Computed values

Crystal, Symmetry, Theory, Result
potassium thorium chloride (K3ThCl7), "Cm, No. 8", r²SCAN+rVV10, electron density of states mass 17 m_e; effective density of conduction states at 300 K 1.8e+21 per cm³; distance to the next conduction band 0.09 eV; hole mass 3.2 m_e; hole density of states mass 3.6 m_e; effective density of valence states at 300 K 1.7e+20 per cm³
TlCuAsO4, "C2/c, No. 15", r²SCAN+U, volume 16 Å³/atom